Calculated properties

| Compound | Space group | System | Method | Remark | Surface energy [J/m²] |
|---|---|---|---|---|---|
| monoclinic In14MnMgLiAs16 | C2, No. 5 | (011)-oriented surface | r2SCAN | - | 0.59 |
| CdSc2S4 | Fd-3m | (100) surface | r²SCAN+rVV10 | may be polar | 0.93 |
| cubic PdP4F12 | I-43m, No. 217 | (411)-oriented surface | r²SCAN+rVV10 | - | 0.12 |
| tetragonal Re5Ta2GeB2 | P4/mbm, No. 127 | (110)-oriented surface | r2SCAN | - | 2.35 |
| rhombohedral AlIn6As7 | R3, No. 146 | (14-50)-oriented surface | r²SCAN+rVV10 | - | 0.73 |
| orthorhombic Bi2Sb2SiO8 | Pcca, No. 54 | (100)-oriented surface | r2SCAN | - | 0.46 |
| tetragonal OsFeLaSi2 | I-4m2, No. 119 | (001)-oriented surface | r2SCAN | - | 1.46 |
| hexagonal MgSc2N | P6_3/mmc, No. 194 | (0001)-oriented surface | r2SCAN | - | 1.07 |
| hexagonal Ti2BP | P6_3/mmc, No. 194 | (20-23)-oriented surface | r2SCAN | - | 1.94 |
| cubic Ru2NbSc | F-43m, No. 216 | (310)-oriented surface | r2SCAN | - | 1.51 |
| tetragonal Sc3Ba4O8 | I4/mmm, No. 139 | (101)-oriented surface | r2SCAN | - | 0.79 |
| orthorhombic SnSr3S | Pnma, No. 62 | (121)-oriented surface | r²SCAN+rVV10 | - | 0.65 |
| Ti3VC3N | I4132 | (100) surface | r2SCAN | - | 1.59 |
| tetragonal BiRu4Ti2Sc | I4/mmm, No. 139 | (312)-oriented surface | PBEsol | - | 2.09 |
| hexagonal Ga2La6Ge | P-62m, No. 189 | (10-11)-oriented surface | r2SCAN | - | 0.85 |
| tetragonal Ga2ZnSiP4 | I-42m, No. 121 | (102)-oriented surface | r2SCAN | - | 0.96 |
| trigonal AlGa5O9 | P-3, No. 147 | (11-22)-oriented surface | r²SCAN+rVV10 | - | 1.86 |
| rhombohedral Ag17Ca2 | R-3m, No. 166 | (01-15)-oriented surface | r2SCAN | - | 0.94 |
| HfZrC2 | R-3m | (10-14) surface | r2SCAN | - | 1.78 |
| hexagonal ReTa4N3 | P-6m2, No. 187 | (10-10)-oriented surface | r2SCAN | - | 2.48 |
| monoclinic SnHgCu2SeS3 | Cm, No. 8 | (001)-oriented surface | r2SCAN | - | 0.32 |
| Hf7AsO16 | P1 | (011) surface | r2SCAN | - | 1.14 |
| Er5Pd2Cu2 | I4/mmm | (110) surface | r2SCAN | - | 1.15 |
| hexagonal Be2Mo | P6_3/mmc, No. 194 | (10-11)-oriented surface | r2SCAN | - | 3.22 |
| monoclinic PdNiSi2 | P2_1/m, No. 11 | (110)-oriented surface, spin-paired calculation | r2SCAN | - | 1.50 |
| orthorhombic GaPt3Si5 | Imm2, No. 44 | (051)-oriented surface | r2SCAN | - | 1.06 |
| orthorhombic AlSc4N3 | Pmmn, No. 59 | (001)-oriented surface | r2SCAN | - | 1.29 |
| tetragonal ZrOSe | P4/nmm, No. 129 | (001)-oriented surface | r²SCAN+rVV10 | - | 0.36 |
| orthorhombic Pt3Ni2Mn | Pmmm, No. 47 | (112)-oriented surface | r2SCAN | - | 1.88 |
| wurtzite-derived TiZnN2 | - | (010)-oriented surface | r²SCAN+rVV10 | - | 2.01 |
| perovskite YTiO3 | Pnma | (010) surface | r2SCAN | - | 1.32 |
| monoclinic Tl3CsF4 | Pm, No. 6 | (101)-oriented surface | r²SCAN+rVV10 | - | 0.25 |